When the S–Sn complex (S$_{O}$–Sn$_{Si}$) in α-quartz silica (charge -1, spin 1/2, about C1 symmetry, nucleus: Si with 4 O at 1.57 to 1.63 Å, 3.37 Å from the atom with the most spin) is calculated with HSE06 (remark: the isotropic part lacks core polarization), the ²⁹Si isotropic hyperfine coupling constant is -9.04 MHz and the anisotropic ²⁹Si hyperfine constant b (A∥ = a + 2b) is -0.49 MHz.
We ran transition-state theory on RPBE on a single Sn adatom at a close-packed step of fcc Co(100) (remark: the same calculation in r2SCAN+rVV10 missed its lab check on barriers) and found that its hopping rate per path along the step edge, at its foot, at 25 °C is 5.2e+08 s⁻¹, its hopping rate per path along the step edge, at its foot, at 100 °C is 2.6e+09 s⁻¹, its hopping rate per path along the step edge, at its foot, at 250 °C is 1.6e+10 s⁻¹ and its hopping rate per path along the step edge, at its foot, at 400 °C is 4.6e+10 s⁻¹.
When the Au–N complex (Au$_{Si}$–N$_{Si}$) in diamond cubic silicon (net spin 1 μB at charge +1 and 2 μB at charge 0) is calculated with HSE06 (remark: the spin is unsure; from an extrapolated curve; such barriers missed their lab check, and real ones can be far lower), the classical e⁻ capture barrier (CCD curve crossing, q$_{initial}$ = +1) is 1.81 eV and the classical hole capture barrier at charge 0 from the configuration coordinate diagram is 0.02 eV.
When the reactant complex of the gas-phase reaction MoCp2 + B(OH)(OSiH3)2 → MoH(OB(OSiH3)2)Cp2 (triplet; second reactant: a molecular model of boron's hydroxyl; surface modeled: silica) is calculated with r2SCAN-D4//ωB97X-D3(BJ) (remark: not checked against measurements), the relative enthalpy ΔH at 298 K (isolated reactants taken as zero) is -30.6 kJ/mol.